TaVNi₆ (space group Pmm2), under biaxial strain of +1.2% in the (010) plane by PET-OMat-S (machine-learned potential) → energy relative to the unstrained cell 3.986 meV/atom, mean in-plane stress, positive in tension 4.496 GPa
PtCu₃ (space group Pmm2), -3% strain along [010], no Poisson relaxation by PET-OMat-S (machine-learned potential) → energy relative to the unstrained cell 10.73 meV/atom, uniaxial stress, positive in tension -9.240 GPa
V₅RuGe₂ (space group P-4m2), -2.4% strain along [100], no Poisson relaxation by MACE-MPA-0 (machine-learned potential) → energy relative to the unstrained cell 7.730 meV/atom, uniaxial stress, positive in tension -8.064 GPa
A15 V3Pd (space group Pm-3n), +3.38% shear strain between [001] and [110] by PET-OMAD-S (machine-learned potential) → energy relative to the unstrained cell 3.481 meV/atom, shear stress 2.471 GPa
TlGaSSe (space group P3m1), +2.25% strain along [1-100], no Poisson relaxation by PET-OMat-S+D3(BJ) (machine-learned potential) → energy relative to the unstrained cell 2.825 meV/atom, uniaxial stress, positive in tension 1.554 GPa
Ag₂ZnSiO₄ (space group Pc), under biaxial strain of +1.5% in the (010) plane by PBEsol → energy relative to the unstrained cell 2.707 meV/atom, mean in-plane stress, positive in tension 2.418 GPa
ordered Si₀.₁₂₅Ge₀.₈₇₅ (space group P-4m2), ε_[001] = -1.5%, uniaxial by GFN1-xTB (tight binding) → energy relative to the unstrained cell 1.164 meV/atom, uniaxial stress, positive in tension -1.026 GPa
TiNbSn2As2 (space group P4mm), +4.5% biaxial strain in the (001) plane, other dimensions held by PET-MAD-S 1.6 (machine-learned potential) → energy relative to the unstrained cell 66.23 meV/atom, mean in-plane stress, positive in tension 10.25 GPa
wurtzite InAs (space group P63mc), -0.8% biaxial strain in the (10-10) plane by SCAN+rVV10 → energy relative to the unstrained cell 2.095 meV/atom, mean in-plane stress, positive in tension -0.880 GPa
Zn3CdHgSeTe4 (space group Pm), +1.5% uniaxial strain along [010] by PBEsol → energy relative to the unstrained cell 0.582 meV/atom, uniaxial stress, positive in tension 0.602 GPa
willemite-II Si3N4 (space group I-43d), +1% biaxial strain in the (001) plane by GFN1-xTB (tight binding) → energy relative to the unstrained cell 1.945 meV/atom, mean in-plane stress, positive in tension 2.980 GPa
gallium niobate (GaNbO₄) (space group C2/m), under biaxial strain of +3% in the (001) plane by PBEsol → energy relative to the unstrained cell 20.76 meV/atom, mean in-plane stress, positive in tension 8.802 GPa
K₂SI₃Br₃ (space group Fmm2), under biaxial strain of +2.4% in the (001) plane by r²SCAN → energy relative to the unstrained cell 1.879 meV/atom, mean in-plane stress, positive in tension 0.337 GPa
ordered GeSe₀.₅Te₀.₅, 2D sheet, uniaxially strained by +3% along a shortest lattice vector, transverse dimensions unchanged by LDA → energy relative to the unstrained cell 6.172 meV/atom, uniaxial stress, positive in tension 1.601 N/m
HgAsSb (space group P3m1), under biaxial strain of +2% in the (0001) plane by PBEsol (remark: doubtful) → energy relative to the unstrained cell 4.106 meV/atom
Lu₂C₂N₄O (space group C2/c), under biaxial strain of -1% in the (001) plane by PET-OMAD-S (machine-learned potential) → energy relative to the unstrained cell 1.233 meV/atom, mean in-plane stress, positive in tension -1.802 GPa